Computed values

Compound	Method	Valence offset (film less substrate) [eV]	Conduction offset (film less substrate) [eV]
Fd-3m MgAl2O4(100) on I-42d AgAlS2(101)	r²SCAN+rVV10 with HSE06 band edges	-2.81	1.27
ZnTe (110) on top of Cs2SnCl6 (110)	r²SCAN+rVV10 with HSE06 band edges	2.82	0.934